Computed values

* Ba6Pt2PdAu (R3, rhombohedral): HSE06 density of electronic states g(E) within roughly 0.4 eV on either side of the Fermi level 0.529 states/eV per atom
* Y4CoCu3 (Pmm2), Ni substituting for Co, 1 in 4: HSE06 density of electronic states g(E) within roughly 0.4 eV on either side of the Fermi level 0.577 states/eV per atom
* NiBi2 (Pa-3, cubic): LDA density of electronic states g(E) within roughly 0.4 eV on either side of the Fermi level 0.577 states/eV per atom
* HfTiNi2Cu2In2 (P-4m2, tetragonal): r2SCAN+SOC density of electronic states g(E) within roughly 0.4 eV on either side of the Fermi level 0.456 states/eV per atom